* zirconium-doped wurtzite GaN (6.25% of the cation sites) with 2.08% compensating cation vacancies, fully relaxed, single Ga44Zr3N48 SQS, single domain: DFT (PBEsol) (remark: not checked against measurements) piezoelectric tensor component e33 0.90 C/m², piezoelectric tensor component e31 -0.39 C/m², piezoelectric tensor component e15 -0.30 C/m², e31,f piezoelectric coefficient of a substrate-clamped film -0.65 C/m²
* polar Pca2₁ ZrO2 with cation-site fractions of 3.12% Y and 3.12% Ta, 0 GPa, Zr30YTaO64 quasirandom supercell, single configuration, single domain, 1-axis on the long axis, 3-axis on the polarization vector as defined from cubic fluorite: DFT (LDA) (remark: not checked against measurements) piezoelectric tensor component e33 -1.79 C/m², piezoelectric tensor component e31 -1.27 C/m², piezoelectric tensor component e32 -1.70 C/m², piezoelectric tensor component e15 -0.18 C/m², piezoelectric tensor component e24 0.79 C/m²
* polar Pca2₁ ZrO2 with cation-site fractions of 12.5% Al and 12.5% Ta, 0 GPa, Zr24Al4Ta4O64 quasirandom supercell, single configuration, single domain, 1-axis on the long axis, 3-axis on the polarization vector as defined from cubic fluorite: r²SCAN+rVV10 (remark: not checked against measurements) piezoelectric tensor component e33 -1.84 C/m², piezoelectric tensor component e31 -3.06 C/m², piezoelectric tensor component e32 -2.10 C/m², piezoelectric tensor component e15 -0.50 C/m², piezoelectric tensor component e24 0.72 C/m²
* wurtzite Al0.75Sc0.25N with 8.33% In on the cation sublattice, fully relaxed, single Al32Sc12In4N48 SQS, single domain: hybrid DFT (HSE06) (remark: not checked against measurements) piezoelectric tensor component e33 2.07 C/m², piezoelectric tensor component e31 -0.67 C/m², piezoelectric tensor component e15 -0.29 C/m², e31,f piezoelectric coefficient of a substrate-clamped film -1.72 C/m²
* Sr-doped polar orthorhombic Hf0.5Zr0.5O2 (Pca2₁) with Sr on 3.12% of cation sites and charge-compensating vacancies on 1.56% of O sites, 0 GPa, Zr16Hf15SrO63 quasirandom supercell, single configuration, single domain, 1-axis on the long axis, 3-axis on the polarization vector as defined from cubic fluorite: hybrid DFT (HSE06) (remark: not checked against measurements) piezoelectric tensor component e33 -1.27 C/m², piezoelectric tensor component e31 -1.76 C/m², piezoelectric tensor component e32 -1.63 C/m², piezoelectric tensor component e15 -0.32 C/m², piezoelectric tensor component e24 0.51 C/m²
* wurtzite AlN with 16.7% Sc on the cation sublattice, (0001) film, equibiaxial strain -2%, one SQS realization (Al40Sc8N48), single polarization domain: DFT (r2SCAN) (remark: not checked against measurements) piezoelectric tensor component e33 1.41 C/m², piezoelectric tensor component e31 -0.74 C/m², piezoelectric tensor component e15 -0.42 C/m², e31,f piezoelectric coefficient of a substrate-clamped film -1.26 C/m²
* wurtzite GaN with B on 4.17% of the cation sites, (0001) film at +2% biaxial strain, one quasi-random Ga46B2N48 cell, single domain: DFT (PBEsol) (remark: not checked against measurements) piezoelectric tensor component e33 0.96 C/m², piezoelectric tensor component e31 -0.22 C/m², piezoelectric tensor component e15 -0.16 C/m², e31,f piezoelectric coefficient of a substrate-clamped film -0.46 C/m²
* wurtzite GaN with Mg on 33.3% of the cation sites and Nb on 16.7% of the cation sites, stress-free, one quasi-random Ga24Mg16Nb8N48 cell, single domain: DFT (r2SCAN) (remark: not checked against measurements) piezoelectric tensor component e33 1.63 C/m², piezoelectric tensor component e31 -0.38 C/m², piezoelectric tensor component e15 -0.17 C/m², e31,f piezoelectric coefficient of a substrate-clamped film -1.15 C/m²
* polar orthorhombic (Pca21) ZrO2, (111) film at +1% biaxial strain, single domain, axis 1 the long one and 3 along the polarization as counted from fluorite: DFT (PBEsol) (remark: not checked against measurements) piezoelectric tensor component e33 -1.48 C/m², piezoelectric tensor component e31 -1.90 C/m², piezoelectric tensor component e32 -1.85 C/m², piezoelectric tensor component e15 -0.32 C/m², piezoelectric tensor component e24 0.79 C/m²
* Pca2_1 Hf0.5Zr0.5O2:(Al,Ce) with 12.5% Al and 6.25% Ce on the cation sublattice and 3.12% charge-compensating V_O on the O sublattice, 0 GPa, Hf13Zr13Al4Ce2O62 quasirandom supercell, single configuration, single domain, 1-axis on the long axis, 3-axis on the polarization vector as defined from cubic fluorite: DFT (PBEsol) (remark: not checked against measurements) piezoelectric tensor component e33 -2.09 C/m², piezoelectric tensor component e31 -1.33 C/m², piezoelectric tensor component e32 -2.24 C/m², piezoelectric tensor component e15 -0.05 C/m², piezoelectric tensor component e24 0.76 C/m²
* polar Pca2₁ phase of Hf0.5Zr0.5O2 with 12.5 cat.% Ti, 0 GPa, Hf14Zr14Ti4O64 quasirandom supercell, single configuration, single domain, 1-axis on the long axis, 3-axis on the polarization vector as defined from cubic fluorite: hybrid DFT (HSE06) (remark: not checked against measurements; functionals disagree widely) piezoelectric tensor component e33 -3.11 C/m²
* polar orthorhombic (Pca21) ZrO2 with Gd on 6.25% of the cation sites and compensating vacancies on 1.56% of the O sites, (111) film at +1% biaxial strain, one quasi-random Zr30Gd2O63 cell, single domain, axis 1 the long one and 3 along the polarization as counted from fluorite: DFT (PBEsol) (remark: not checked against measurements) piezoelectric tensor component e33 -0.79 C/m², piezoelectric tensor component e31 -0.98 C/m², piezoelectric tensor component e32 -1.52 C/m², piezoelectric tensor component e15 -0.07 C/m², piezoelectric tensor component e24 0.90 C/m²
* wurtzite Al0.83Sc0.17N with 16.7% In on the cation sublattice, fully relaxed, single Al32Sc8In8N48 SQS, single domain: DFT (r2SCAN) (remark: not checked against measurements) piezoelectric tensor component e33 1.65 C/m², piezoelectric tensor component e31 -0.62 C/m², piezoelectric tensor component e15 -0.32 C/m², e31,f piezoelectric coefficient of a substrate-clamped film -1.30 C/m²
* polar Pca2₁ phase of Hf0.5Zr0.5O2 with 6.25 cat.% Ce, (001) film with ε_xx = ε_yy = -2% in the film plane, one quasirandom Hf15Zr15Ce2O64 supercell, monodomain, index 1 for the long axis, index 3 for the polarization direction relative to fluorite: DFT (PBEsol) (remark: not checked against measurements) piezoelectric tensor component e33 -0.91 C/m², piezoelectric tensor component e31 -0.78 C/m², piezoelectric tensor component e32 -1.62 C/m², piezoelectric tensor component e15 0.01 C/m², piezoelectric tensor component e24 0.87 C/m²
* Nd-doped polar orthorhombic ZrO2 (Pca2₁) with Nd on 6.25% of cation sites and charge-compensating vacancies on 1.56% of O sites, (001) film with ε_xx = ε_yy = +2% in the film plane, one quasirandom Zr30Nd2O63 supercell, monodomain, index 1 for the long axis, index 3 for the polarization direction relative to fluorite: r²SCAN+rVV10 (remark: not checked against measurements) piezoelectric tensor component e33 -2.25 C/m², piezoelectric tensor component e31 -2.90 C/m², piezoelectric tensor component e32 -2.21 C/m², piezoelectric tensor component e15 -0.56 C/m², piezoelectric tensor component e24 0.51 C/m²
* Ca-doped polar orthorhombic Hf0.5Zr0.5O2 (Pca2₁) with Ca on 6.25% of cation sites and charge-compensating vacancies on 3.12% of O sites, 0 GPa, Hf15Zr15Ca2O62 quasirandom supercell, single configuration, single domain, 1-axis on the long axis, 3-axis on the polarization vector as defined from cubic fluorite: DFT (PBEsol) (remark: not checked against measurements) piezoelectric tensor component e33 -1.10 C/m², piezoelectric tensor component e31 -0.89 C/m², piezoelectric tensor component e32 -1.47 C/m², piezoelectric tensor component e15 -0.15 C/m², piezoelectric tensor component e24 0.63 C/m²
* Gd-doped polar orthorhombic Hf0.5Zr0.5O2 (Pca2₁) with Gd on 12.5% of cation sites and charge-compensating vacancies on 3.12% of O sites, (001) film with ε_xx = ε_yy = +2% in the film plane, one quasirandom Hf14Zr14Gd4O62 supercell, monodomain, index 1 for the long axis, index 3 for the polarization direction relative to fluorite: r²SCAN+rVV10 (remark: not checked against measurements) piezoelectric tensor component e33 -1.71 C/m², piezoelectric tensor component e31 -2.14 C/m², piezoelectric tensor component e32 -1.64 C/m², piezoelectric tensor component e15 -0.28 C/m², piezoelectric tensor component e24 0.46 C/m²
* polar Pca2₁ phase of HfO2 with 75 cat.% Zr, 0 GPa, Zr24Hf8O64 quasirandom supercell, single configuration, single domain, 1-axis on the long axis, 3-axis on the polarization vector as defined from cubic fluorite: DFT (LDA) (remark: not checked against measurements) piezoelectric tensor component e33 -1.69 C/m², piezoelectric tensor component e31 -1.22 C/m², piezoelectric tensor component e32 -1.62 C/m², piezoelectric tensor component e15 -0.18 C/m², piezoelectric tensor component e24 0.76 C/m²
* w-ZnO containing uncompensated V_O at 6.25% of the O sites, fully relaxed Zn48O45 supercell, single-domain: r²SCAN+rVV10 (remark: not checked against measurements) piezoelectric tensor component e33 1.20 C/m², piezoelectric tensor component e31 -0.55 C/m², piezoelectric tensor component e15 -0.43 C/m², e31,f piezoelectric coefficient of a substrate-clamped film -1.14 C/m²
* ZnO in the wurtzite structure, monodomain (0001) layer at a biaxial strain of +2%: DFT (PBEsol) (remark: not checked against measurements) piezoelectric tensor component e33 1.53 C/m², piezoelectric tensor component e31 -0.46 C/m², piezoelectric tensor component e15 -0.42 C/m², e31,f piezoelectric coefficient of a substrate-clamped film -1.33 C/m²
* polar orthorhombic (Pca21) Hf0.5Zr0.5O2 with Ba on 3.12% of the cation sites and compensating vacancies on 1.56% of the O sites, (111) film at -3% biaxial strain, one quasi-random Zr16Hf15BaO63 cell, single domain, axis 1 the long one and 3 along the polarization as counted from fluorite: DFT (r2SCAN) (remark: not checked against measurements) piezoelectric tensor component e33 -2.29 C/m², piezoelectric tensor component e31 -1.36 C/m², piezoelectric tensor component e32 -2.24 C/m², piezoelectric tensor component e15 -0.17 C/m², piezoelectric tensor component e24 0.74 C/m²
* polar orthorhombic (Pca21) ZrO2 with N on 3.12% of the anion sites and compensating vacancies on 1.56% of the O sites, film orientation: (111), biaxial strain: -2%, cell: Zr32O61N2, single domain, long axis: 1, polarization direction (fluorite reference): 3: DFT (LDA) (remark: not checked against measurements) piezoelectric tensor component e33 -1.84 C/m², piezoelectric tensor component e31 -0.25 C/m², piezoelectric tensor component e32 -1.64 C/m², piezoelectric tensor component e15 0.02 C/m², piezoelectric tensor component e24 0.82 C/m²
* wurtzite AlN with 8.33% Lu on the cation sublattice, (0001) film, equibiaxial strain +1%, one SQS realization (Al44Lu4N48), single polarization domain: DFT (r2SCAN) (remark: not checked against measurements) piezoelectric tensor component e33 1.87 C/m², piezoelectric tensor component e31 -0.58 C/m², piezoelectric tensor component e15 -0.22 C/m², e31,f piezoelectric coefficient of a substrate-clamped film -1.26 C/m²
* wurtzite GaN with B on 6.25% of the cation sites, stress-free, one quasi-random Ga45B3N48 cell, single domain: DFT (PBEsol) (remark: not checked against measurements) piezoelectric tensor component e33 0.68 C/m², piezoelectric tensor component e31 -0.40 C/m², piezoelectric tensor component e15 -0.26 C/m², e31,f piezoelectric coefficient of a substrate-clamped film -0.57 C/m²
* wurtzite GaN with Dy on 16.7% of the cation sites, stress-free, one quasi-random Ga40Dy8N48 cell, single domain: DFT (PBEsol) (remark: not checked against measurements) piezoelectric tensor component e33 1.25 C/m², piezoelectric tensor component e31 -0.54 C/m², piezoelectric tensor component e15 -0.32 C/m², e31,f piezoelectric coefficient of a substrate-clamped film -1.04 C/m²
* Ba-doped polar orthorhombic HfO2 (Pca2₁) with Ba on 3.12% of cation sites and charge-compensating vacancies on 1.56% of O sites, (111) film with ε_xx = ε_yy = -1% in the film plane, one quasirandom Hf31BaO63 supercell, monodomain, index 1 for the long axis, index 3 for the polarization direction relative to fluorite: DFT (r2SCAN) (remark: not checked against measurements) piezoelectric tensor component e33 -1.43 C/m², piezoelectric tensor component e31 -1.59 C/m², piezoelectric tensor component e32 -1.64 C/m², piezoelectric tensor component e15 -0.25 C/m², piezoelectric tensor component e24 0.57 C/m²
* wurtzite Al0.75Sc0.25N with Ca on 4.17% of the cation sites and Zr on 4.17% of the cation sites, stress-free, one quasi-random Al32Sc12Zr2Ca2N48 cell, single domain: r²SCAN+rVV10 (remark: not checked against measurements) piezoelectric tensor component e33 2.31 C/m², piezoelectric tensor component e31 -0.72 C/m², piezoelectric tensor component e15 -0.31 C/m², e31,f piezoelectric coefficient of a substrate-clamped film -2.03 C/m²
* polar orthorhombic (Pca21) Hf0.5Zr0.5O2 with Al on 6.25% of the cation sites and compensating vacancies on 1.56% of the O sites, (111) film at -2% biaxial strain, one quasi-random Hf15Zr15Al2O63 cell, single domain, axis 1 the long one and 3 along the polarization as counted from fluorite: r²SCAN+rVV10 (remark: not checked against measurements; the polar phase is strongly distorted) piezoelectric tensor component e33 -1.10 C/m², piezoelectric tensor component e31 0.43 C/m², piezoelectric tensor component e32 -1.76 C/m², piezoelectric tensor component e15 0.11 C/m², piezoelectric tensor component e24 2.79 C/m²
* wurtzite AlN with Zn on 8.33% of the cation sites and Ti on 8.33% of the cation sites, (0001) film at +3% biaxial strain, one quasi-random Al40Zn4Ti4N48 cell, single domain: r²SCAN+rVV10 (remark: not checked against measurements) piezoelectric tensor component e33 2.54 C/m², piezoelectric tensor component e31 -0.40 C/m², piezoelectric tensor component e15 -0.08 C/m², e31,f piezoelectric coefficient of a substrate-clamped film -1.57 C/m²
* hafnium-doped wurtzite AlN (18.8% of the cation sites) with 6.25% compensating cation vacancies, fully relaxed, single Al36Hf9N48 SQS, single domain: DFT (PBEsol) (remark: not checked against measurements) piezoelectric tensor component e33 2.98 C/m², piezoelectric tensor component e31 -0.46 C/m², piezoelectric tensor component e15 -0.31 C/m², e31,f piezoelectric coefficient of a substrate-clamped film -2.04 C/m²
* Ba-doped polar orthorhombic Hf0.75Zr0.25O2 (Pca2₁) with Ba on 3.12% of cation sites and charge-compensating vacancies on 1.56% of O sites, 0 GPa, Hf23Zr8BaO63 quasirandom supercell, single configuration, single domain, 1-axis on the long axis, 3-axis on the polarization vector as defined from cubic fluorite: DFT (r2SCAN) (remark: not checked against measurements) piezoelectric tensor component e33 -1.34 C/m², piezoelectric tensor component e31 -1.86 C/m², piezoelectric tensor component e32 -1.71 C/m², piezoelectric tensor component e15 -0.32 C/m², piezoelectric tensor component e24 0.56 C/m²
* wurtzite AlN with 8.33% Sc on the cation sublattice, (0001) film, equibiaxial strain -2%, one SQS realization (Al44Sc4N48), single polarization domain: DFT (PBEsol) (remark: not checked against measurements) piezoelectric tensor component e33 1.36 C/m², piezoelectric tensor component e31 -0.76 C/m², piezoelectric tensor component e15 -0.47 C/m², e31,f piezoelectric coefficient of a substrate-clamped film -1.22 C/m²